DFT results

1. ZnNpF6·3H2O in No. 15: r2SCAN+U number of 2p electrons per oxygen atom in filled states 5.0, O 2p-band center vs. VBM (occupied states) -4.27 eV, number of 1s electrons per hydrogen atom in filled states 0.3, H 1s-band center vs. VBM (occupied states) -7.31 eV, number of 2p electrons per fluorine atom in filled states 5.6, F 2p-band center vs. VBM (occupied states) -3.34 eV
2. Ag5CrBr8 in Cmmm: r2SCAN+U+rVV10 shifted to the HSE06 gap n(0) 2.16, clamped-ion dielectric permittivity ε(∞) 4.65, optical constant n at 589 nm 2.29, optical anisotropy Δn in the long-wavelength limit 0.029, Δn(589 nm) 0.028, energy at which direct absorption first reaches 1 per micrometre 1.97 eV
3. C4H5N3S in No. 14: r2SCAN + spin-orbit coupling magnitude of the valence-band spin splitting 0.00 meV, coefficient α of the SOC-induced valence-band spin splitting 0.00 eV Å, conduction-band spin splitting Δ_c 0.00 meV, conduction band spin splitting parameter α_c 0.00 eV Å
4. SrCl6F2 in P-1: HSE06 theoretical E_gap 3.03 eV
5. GaPd3La4 in No. 25: r²SCAN nearest-neighbour bond length d(Pd–Ga) 2.88 angstrom, minimum Pd–Pd interatomic distance 3.00 angstrom, nearest-neighbour bond length d(La–Pd) 3.07 angstrom, nearest-neighbour bond length d(La–Ga) 3.15 angstrom
6. VPaO5 in No. 15: r²SCAN theoretical lowest direct bandgap including spin-orbit interaction 3.05 eV
7. AlGa2Zr in No. 119: r²SCAN interband imaginary permittivity ε″ at 3 eV 29, interband imaginary permittivity ε″ at 5 eV 12
8. Rh5ZrY4 in No. 123: r²SCAN electronic DOS at the Fermi energy 0.51 per eV per atom
9. VZnFrP6O18 in No. 1: r2SCAN+U principal component of the electric field gradient at the vanadium site 8.04 ×10²¹ V/m², V-site field-gradient asymmetry parameter 0.13, V quadrupolar coupling magnitude 10.1 MHz, highest zero-field quadrupole resonance frequency of the V nuclei 2.16 MHz
10. C4H9O3ReS in No. 19: r2SCAN+rVV10 shifted to the HSE06 gap refractive index for 589 nm light polarised parallel to the a-axis 1.89, b-axis refractive index at 589 nm 1.85, refractive index at 589 nm for light polarized along c 2.02
11. V5NaBr12 in No. 1: r2SCAN+U+rVV10 hole effective mass at 8° from [110] 10 m0, hole effective mass at 8° from [1−10] 12 m0
12. IrSc3Y3Si2 in No. 189: r²SCAN color coordinate L* 71, CIE 1976 a* coordinate 0.00, b* value 1, metric chroma C*_ab 1
13. Ti4Au2In5 in P2/m: r²SCAN minimum Au–Au interatomic distance 2.76 angstrom, nearest-neighbour bond length d(Ti–Au) 2.79 angstrom, nearest-neighbour bond length d(Au–In) 2.80 angstrom, nearest-neighbour bond length d(Ti–In) 2.95 angstrom
14. Fe3Ga2 in R-3m: r²SCAN magnetic moment on the iron atom 2.42 μ_B
15. In4La5 in No. 12: r²SCAN V/N 33.6 Å^3/atom
16. Sc8CoNi2 in C2/m: r²SCAN shear modulus 32.5 GPa, modulus of elasticity 84.9 GPa, Poisson ratio (ν) 0.31, calculated density 4.17 g/cm^3, bulk modulus 73.0 GPa, universal anisotropy factor A_U 0.16